Computed values

According to HSE, phosphorus vacancy near the heterointerface of pseudomorphic In0.5Ga0.5As grown on InP(001) (d = 5.2 Å from interface 1 into InP, NN: 4 In) (remark: one site in one model; one charge is only metastable; this method missed its lab check) has a thermodynamic charge-state transition energy (+1/-1) from the valence band top of InP of 1.05 eV and an E_CBM(InP) − ε(+1/-1) of 0.27 eV.

At the TASK level, the oxygen vacancy near the interface between Al2O3 and In-terminated InP(001) (0.7 Å into the amorphous Al2O3 from interface 2, the lower cation-terminated (001) face of InP against Al2O3, at a site bonded to 2 Al + 1 In) (remark: one site in one model; one charge is only metastable; a lower structure may be missing; the same calculation in HSE06 missed its lab check) shows a thermodynamic charge-state transition energy (+2/+1) from the valence band top of InP of -0.36 eV and a thermodynamic charge-state transition energy (+2/0) from the valence band top of InP of -0.28 eV.